Calculated properties

The reaction pyrrole → NC4H4* + H* (by N-H scission, with the H going to the surface's N) on clean TiN(100) (1.16 nm² cell) was studied in r²SCAN+rVV10, where its d(H–N) of the new bond in the product equals 1.02 Å.
Within r²SCAN+rVV10, the reaction C4H11N* → C4H8 + H2N* + H* at a full inhibitor layer of butylamine (bound by BuNH2 → C4H11N*; 1.7 per nm²) on amorphous Si<sub>3</sub>N<sub>4</sub>, surface groups: 4.3 NH<sub>2</sub>/nm² + 4.3 NH/nm² (1.16 nm² cell) (remark: its edge-sharing tetrahedra may be unusually reactive; one patch of a glass that a learned potential made; other bonds change too; the slab has a lower form) is found to have a d(H–N) of the new bond in the product of 1.01 Å.